compound, case, method, remark, min Hirshfeld ρ_spin(OMe) over individual ligands, maximum spin population on one MeO ligand (Hirshfeld)
gaseous SiF(OMe)3⁺, "doublet, cation of: fluorotrimethoxysilane", ωB97X-D3(BJ), -, 0.02, 0.84
gaseous HfCp(OMe)3⁺, "doublet, cation of: (cyclopentadienyl)trimethoxohafnium", ωB97X-D3(BJ), -, 0.01, 0.12
gaseous Si(GeH3)(OMe)3⁻, "doublet, anion of: (germyl)trimethoxysilane", ωB97X-D3(BJ), the ion is at best metastable, 0.02, 0.13
gaseous HfPh(OMe)3⁻, "doublet, anion of: trimethoxo(phenyl)hafnium", ωB97X-D3(BJ), the ion is at best metastable, 0.03, 0.07
gaseous Ti(NCO)(OMe)3⁺, "doublet, cation of: (isocyanato)trimethoxotitanium", ωB97X-D3(BJ), -, 0.02, 0.96
gaseous Ti(vinyl)(OMe)3⁻, "doublet, anion of: trimethoxo(vinyl)titanium", ωB97X-D3(BJ), -, 0.01, 0.04
gaseous SiH2(OMe)2⁺, "doublet, cation of: dimethoxysilane", ωB97X-D3(BJ), -, 0.00, 0.88
gaseous Si(OH)(OMe)3⁺, "doublet, cation of: hydroxytrimethoxysilane", ωB97X-D3(BJ), -, 0.03, 0.86
gaseous Si(nPr)(OMe)2, name: dimethoxo(propyl)silicon, ωB97X-D3(BJ), -, 0.09, 0.10